First-principles data

* Ca3V2O8 (calcium orthovanadate) (C2/m), vanadium-site antimony, sublattice concentration 1/8: hybrid DFT (HSE06) lattice parameter a 10.07 Å, lattice constant b 5.565 Å, unit cell dimension c 6.757 Å, average bond length at the dopant site (4 nearest neighbors) 1.859 Å, change in average atomic volume 1.742 %